Computed values

r2SCAN gives triclinic RaI₃Br (#1) a harmonic average of the effective mass of holes over crystal directions of 2.071 mₑ.

HSE06+D3(BJ) predicts that a S dopant on a Se site (S_Se) (site 2 of 4) in triclinic GaPSe₄ (#2) (1 in 24) has a calculated widest band gap in the vicinity of the Fermi level of 2.036 eV and a calculated ε(lowest unoccupied) − ε(highest occupied) of 2.036 eV.

vdW-DF3-opt2 gives a Sn dopant on a Hg site (Sn_Hg) in cinnabar-type HgSe (#154) (1 in 12) (remark: doubtful: it includes the strain energy of another functional's geometry) an energy of substitution of -0.2 eV.

r2SCAN gives the (110) facet of cubic ZrAgZn₂ (#225) (4.5 Å film) a mean density of states in a window of roughly ±0.2 eV centred on E_F of 0.606 states/eV per atom.